Formula & Functional & Transition-state energy relative to the separately adsorbed reactants [eV] \\
\hline
the reaction CHCHCHCHCCHC* + O* → CCHCHCHCCHC* + OH* on Ru(10-11) & RPBE//rev-vdW-DF2 & 1.32 \\